FrGaO2 (Ima2) | DFT-r2SCAN | formation energy -1.91 eV atom⁻¹
ScTiCo4 (F-43m) | DFT-r2SCAN | formation energy -0.23 eV atom⁻¹